elementary step CHCHCHCHCH* → CHCHCCHCH* + H* over the silicon-terminated (021) facet of C49-phase TiSi2 (axis convention a < c < b) by harmonic transition-state theory on r2SCAN+rVV10//rev-vdW-DF2 (remark: the same calculation in rev-vdW-DF2 missed its lab check on barriers; the barrier may be too low, as DFT didn't follow the whole path) -> decadic logarithm of the forward rate coefficient in s⁻¹ at 200 °C 12.3, decadic logarithm of the forward rate coefficient in s⁻¹ at 300 °C 12.5, decadic logarithm of the forward rate coefficient in s⁻¹ at 400 °C 12.5, common logarithm of the rate constant of the back reaction in s⁻¹ per site, at 300 °C and unit coverages 2.1
ScNi2Ga (Fm-3m), averaged over orientations, single crystal with fully diffuse surfaces by r2SCAN + a Boltzmann size-effect model (remark: not checked against measurements; its bulk resistivity comes from a calculation that missed its lab check) -> electrical resistivity as a 5 nm thin film at 295 K 31.4 μΩ cm, electrical resistivity as a 10 nm thin film at 295 K 26.3 μΩ cm, electrical resistivity as a 20 nm thin film at 295 K 23.9 μΩ cm, electrical resistivity as a 50 nm thin film at 295 K 22.5 μΩ cm
wz-Zn0.67Mg0.33O with Al and compensating vacancies on 12.5% and 6.25% of the cation lattice sites, respectively, stress-free, one quasi-random Zn23Mg16Al6O48 cell by r2SCAN+rVV10 -> volume/cation 22.86 Å³, c-to-a ratio 1.577, mean wurtzite internal parameter u 0.3899
Ta2Se3 (No. 11), r2SCAN structure, axes b < a < c by hybrid DFT (HSE06) -> average carrier speed at the Fermi level 3.77 ×10⁵ m/s
Ge, point defect V_Ge, at the measured lattice, charge -3, spin 1/2, about C1 symmetry, nucleus: Ge with 4 Ge at 2.46 to 2.53 Å, 2.53 Å from the atom with the most spin by PBEsol on HSE06 geometries (remark: probably depends on the cell's size; sensitive to the k-mesh) -> Voronoi atomic spin population ρ 0.046 electrons
SiI3N(C(CH3)(NCH(CH3)2))(CH(CH3)2) adsorbed at the CoSi2(110) facet with mixed cobalt and silicon termination by r2SCAN+rVV10//rev-vdW-DF2 (remark: the same calculation in rev-vdW-DF2 missed its lab check on binding energies; a lower, chelated state may have been missed) -> harmonic Gibbs free energy of adsorption at 10 Pa and 200 °C 0.55 eV, harmonic Gibbs free energy of adsorption at 10 Pa and 300 °C 0.85 eV, harmonic Gibbs free energy of adsorption at 10 Pa and 400 °C 1.16 eV
clean α-Al2O3(0001) surface, C atom (bonded to 3 H and C) of intact adsorbed acetic acid, coverage 0.73 per nm² by HSE06 ΔSCF on r2SCAN+rVV10 geometries (remark: at best metastable, as a reacted form is lower) -> C 1s BE (vs. E_vac of the adsorbate-free surface, one-point calibration to experiment) 291.26 eV
elementary step CH3I* + * → CH3* + I* on Mo(111) by RPBE//rev-vdW-DF2 -> activation barrier relative to the adsorbed reactant 0.21 eV, transition-state level on the energy profile, with the gas-phase reactant as zero -0.23 eV